LAK on r2SCAN geometries gives an O atom (bonded to 1 Ga and 2 Zn; 2.95 Å from the defect) at an O vacancy (charge +2; the missing O was bonded to 1 In, 1 Ga and 1 Zn; nearest metals Zn at 2.2 Å, Ga at 3.0 Å, Zn at 3.4 Å, In at 3.4 Å and Zn at 3.4 Å) in amorphous InGaZnO<sub>4</sub> with a low mass density of 5.24 g cm⁻³ (remark: such values missed their lab check; a learned potential made the glass; the structure isn't a minimum in HSE06; includes a lasting rearrangement of the glass) a NQCC C_Q for ¹⁷O of 4.83 MHz.